First-principles data

Ca4Bi2O (I4/mmm) by HSE06 => heat of formation -1.62 eV atom⁻¹